DFT results

intermetallic PdAg in P-6m2; LDA; theoretical density 11.85 g/cc; mean nearest-neighbour distance 2.753 Å; cell length a 2.753 Å; lattice parameter c 4.577 Å; mean distance d_avg of the 12 nearest atoms from the Pd site 2.769 Å
Be3MgS2Te2 in R3m; PBE; theoretical density 3.707 g/cc; mean nearest-neighbour distance 2.308 Å; cell length a 3.887 Å; lattice parameter c 38.08 Å; mean distance d_avg of the 4 nearest atoms from the Mg site 2.431 Å
intermetallic MnGa4 in Im-3m, -2% uniaxial deformation along [110]; PBE; theoretical density 6.327 g/cc; mean nearest-neighbour distance 2.420 Å; minimum distance from Ga to its nearest neighbors 2.404 Å; first-shell Ga bond distance (max.) 2.442 Å; mean ε_trans 0.477 %
MgCu2Te3 in P3m1; PBEsol; theoretical density 5.481 g/cc; mean nearest-neighbour distance 2.574 Å; cell length a 4.222 Å; lattice parameter c 20.96 Å; mean distance d_avg of the 4 nearest atoms from the Cu site 2.538 Å
ordered Sc0.75Al0.25N in Imm2; PBEsol; theoretical density 3.663 g/cc; mean nearest-neighbour distance 2.043 Å; cell length a 3.566 Å; b lattice parameter 8.801 Å; lattice parameter c 6.294 Å; mean distance d_avg of the 4 nearest atoms from the Sc site 2.120 Å
zinc tin oxide (ZnSn7O8) in I4mm; PBE+D3(BJ); theoretical density 6.188 g/cc; mean nearest-neighbour distance 2.194 Å; cell length a 3.846 Å; lattice parameter c 37.16 Å; mean distance d_avg of the 4 nearest atoms from the Zn site 2.035 Å
tin (Sn) in R-3; PBE; theoretical density 6.134 g/cc; mean nearest-neighbour distance 2.900 Å; cell length a 11.49 Å; lattice parameter c 6.744 Å; mean distance d_avg of the 4 nearest atoms from the Sn site 2.919 Å; vs observed: Sn (white, I41/amd): density 7.304 g/cm³ (293.15 K)
sodium potassium niobium selenide (NaKNbSe2) in P3m1; PBE; theoretical density 3.859 g/cc; mean nearest-neighbour distance 2.830 Å; cell length a 3.730 Å; lattice parameter c 11.18 Å; mean distance d_avg of the 3 nearest atoms from the K site 3.173 Å
magnesium molybdate (MgMoO4) in Cmcm; PBEsol; theoretical density 3.898 g/cc; mean nearest-neighbour distance 1.813 Å; cell length a 5.732 Å; b lattice parameter 8.617 Å; lattice parameter c 6.357 Å; mean distance d_avg of the 4 nearest atoms from the Mo site 1.772 Å
intermetallic IrCo6 in Cmcm; PBEsol; theoretical density 11.04 g/cc; mean nearest-neighbour distance 2.328 Å; cell length a 7.141 Å; b lattice parameter 5.746 Å; lattice parameter c 8.004 Å; mean distance d_avg of the 10 nearest atoms from the Ir site 2.442 Å
aluminum bismuth bromide (Al2BiBr) in Cm; PBE+D3(BJ); theoretical density 5.049 g/cc; mean nearest-neighbour distance 2.614 Å; cell length a 16.07 Å; b lattice parameter 4.323 Å; lattice parameter c 10.16 Å; interaxial angle β in the conventional cell 106.6 deg
GeC5 in P3m1; r2SCAN; theoretical density 4.776 g/cc; mean nearest-neighbour distance 1.594 Å; cell length a 2.780 Å; lattice parameter c 6.891 Å; mean distance d_avg of the 4 nearest atoms from the Ge site 1.858 Å